Simulation summary

## gas-phase dissociation Si2Me6 → SiMe3 + SiMe3
r²SCAN-D4//ωB97X-D3(BJ) results
remark: not checked against measurements
bond dissociation energy at 0 K: 3.13 eV

## gas-phase dissociation Mo(C4H6)(CO)2 → Mo(CO)2 + 1,3-C4H6, ligand: butadiene
ωB97M-V//ωB97X-D3(BJ) results
remark: not checked against measurements; a ground state's spin is unsure
bond dissociation energy at 0 K: 2.97 eV

## dissociation of CH2BrI into CHBrI and H in the gas phase
CCSD(T)//ωB97X-D3(BJ) results
remark: not checked against measurements
bond dissociation energy at 0 K: 4.10 eV

## gas-phase dissociation SnEt2Cl2 → SnEtCl2 + C2H5
ωB97M-V//ωB97X-D3(BJ) results
remark: not checked against measurements
bond dissociation energy at 0 K: 2.70 eV